Computed values

GGA-PBEsol run on Ag2 Al1 Au1 Sc4 (R-3m) finished: elastic tensor component C33 = 174.7 GPa, elastic tensor component C44 = 32.44 GPa, ν_VRH = 0.335, isotropic aggregate V_P = 4.612 km s⁻¹, polycrystalline transverse sound velocity = 2.299 km s⁻¹, Debye temperature from elastic constants = 286.9 K